Computed values

According to rev-vdW-DF2, atomic H adsorbed on Si-terminated Mo3Si(110) precovered with 11.1 C per nm² (1.35 nm² cell) (remark: the surface itself rearranges; the layer rearranges into a lower form than its reference; may include a further rebuilding of the surface) has a nearest-neighbour H_ads–Si_surf distance of 1.50 angstrom. At the rev-vdW-DF2 level, atomic H on Ni–Si-terminated NiSi(111) in the presence of 8.6 adsorbed CO per nm² (periodic surface cell of 1.16 square nanometres) (remark: the surface itself rearranges) shows a nearest-neighbour H_ads–Si_surf distance of 1.50 angstrom.